Calculations on Ga2 Ge2 O8 Sr1 (P-3) with HSE06+BSE yield a binding energy of the lowest Q = 0 exciton of 0.753 eV, an optical gap (lowest bright exciton) of 4.298 eV and a n at 589 nm including e–h interaction of 1.771.